Computed values

Compound & Space group & System & Functional & Remark & Formation enthalpy [eV] \\
\hline
SnGeSi4 & I-4m2 & neutral Ge-on-Si antisite (next to 2 Ge and 2 Si), 30-atom cell, from the pure elements & N12 & doubtful: it includes the strain energy of another functional's geometry & -0.09 \\
VNi5In & P4/mmm & neutral vacant nickel site (12-fold site), 28-atom cell, chemical potentials of the pure elements & DFT (LDA) & doubtful: it includes the strain energy of another functional's geometry & 2.25 \\
Ba3Mg2In7 & C2/m & neutral vacant indium site (7-fold site), 36-atom cell, chemical potentials of the pure elements & hybrid DFT (HSE06) & doubtful: it includes the strain energy of another functional's geometry & 1.06 \\
HfZr3Co4 & Pmmm & neutral vacant zirconium site (site 2 of 2), 32-atom cell, chemical potentials of the pure elements & DFT (PBEsol) & - & 1.21 \\